- Zr6PtIn in Pm-3, No. 200: HSE06 density of states within about 0.2 eV of the Fermi level 0.862 states/eV per atom, shear modulus (Hill average) 49.45 GPa, Young's modulus (Hill average) 129.8 GPa, elastic constant C11 215.7 GPa, elastic constant C12 65.18 GPa, elastic constant C44 37.11 GPa
- ScHfIrAg in F-43m, No. 216, fixed ScHfIrRh cell: mBEEF density of states within about 0.2 eV of the Fermi level 0.654 states/eV per atom, mean Fermi velocity 4.281 10⁵ m/s
- zirconium disilicide (ZrSi2) in Cmcm, No. 63, -2% isotropic strain within the (001) plane: r2SCAN+rVV10 density of states within about 0.2 eV of the Fermi level 0.186 states/eV per atom, energy relative to the unstrained cell 11.21 meV/atom, mean in-plane stress, positive in tension -5.608 GPa
- Ti2SiSb3 in P-4m2, No. 115: MS2 density of states within about 0.2 eV of the Fermi level 0.365 states/eV per atom
- Lu2Ru3Pt in R-3m, No. 166: HSE06 density of states within about 0.2 eV of the Fermi level 0.385 states/eV per atom
- SnPbGe3Si3 in Pm, No. 6, -1% isotropic strain within the (001) plane: PBEsol density of states within about 0.2 eV of the Fermi level 0.089 states/eV per atom, energy relative to the unstrained cell 1.971 meV/atom, mean in-plane stress, positive in tension -1.241 GPa
- hexagonal zirconium monoxide, under uniaxial strain of +1.6% in the [1-100] direction: LDA density of states within about 0.2 eV of the Fermi level 0.067 states/eV per atom
- TaTiSi in P-62m, No. 189: PBEsol density of states within about 0.2 eV of the Fermi level 0.839 states/eV per atom, shear modulus (Hill average) 99.26 GPa, Young's modulus (Hill average) 253.8 GPa, elastic constant C11 317.9 GPa, elastic constant C12 120.8 GPa, elastic constant C13 143.6 GPa